| formula | space group | case | method | result |
|---|---|---|---|---|
| Mg2SnGeN4 | Pc | temperature: 900, bands: hse06, carriers: electrons, doping: 19 | strained cells' levels (r²SCAN, without spin-orbit coupling) | deformation potential constant E1 for electrons 3.2 eV |
| MnCo5Ga4 | R-3m | (01-12) surface plane | r2SCAN | surface energy γ 2.29 J/m² |
| V4SiN3 | Cmcm | - | r2SCAN | current spin polarization P (majority minus minority) 0.00 %; ωp,min over all directions 1.68 eV; largest plasma energy ħω_p along any direction 2.31 eV; resistivity–mean free path product 22.1 10⁻¹⁶ Ω m²; resistivity times electron mean free path along the axis where the product is smallest 17.3 10⁻¹⁶ Ω m²; product of bulk resistivity and mean free path along the least favourable axis 31.1 10⁻¹⁶ Ω m² |
| ScAsO4 | I41/a | - | r2SCAN | bulk modulus B 177 GPa |
| BaCo2(PO4)2 | P-3 | - | PBEsol+DMFT at 600 K with no U on the anions, paramagnetic, at long wavelengths | n(ω→0) from DMFT 1.657 |
| defect chalcopyrite HgIn2Te4 | - | (101) surface plane | r2SCAN | surface energy γ 0.30 J/m² |
| Au3Sn | I4/mmm | - | Meep, on r²SCAN | wire-grid polarization extinction ratio (PER) at 193 nm 15.2 dB; wire grid polariser transmission at 193 nm 26 % |
| Ca5Ir6O18 | Im-3 | - | r2SCAN | ρ 7.22 g/cc; formation energy with respect to competing phases 229 meV per atom; cohesive energy of the solid 5.15 eV/atom; DOS(EF) 0.07 per eV per atom |